Calculated properties

CuAu2SbTe4 [I-42m] was studied in r2SCAN+rVV10, where its shear modulus equals 13 GPa and its modulus of elasticity equals 35 GPa.
TlGaSe3 [P21/c] was studied in r2SCAN+rVV10, where its shear modulus equals 7 GPa and its modulus of elasticity equals 18 GPa.
Ca2CeO4 [Pbam] was studied in DFT (r2SCAN), where its shear modulus equals 55 GPa and its modulus of elasticity equals 143 GPa.
Within DFT (r2SCAN), AgGaAl4S8 [P-42m] is found to have a shear modulus of 22 GPa and a modulus of elasticity of 57 GPa.